La2Pt3AuZn4 [P-4m2] | r2SCAN meta-GGA | formation energy per atom -0.80 eV per atom